First-principles data

Q: What does DD-PBE0 on HSE06 geometries give for Si_Zr–Cl_O in monoclinic zirconia (charge 0, spin 1/2, on the O site with 3 Zr at a mean 2.09 Å, about C1 symmetry, nucleus: Zr with 7 O at 2.07 to 2.27 Å, 3.18 Å from the atom with the most spin) (remark: not checked against measurements; this charge is never the stable one)?
A: The ⁹¹Zr quadrupole coupling constant CQ is -14.1 MHz.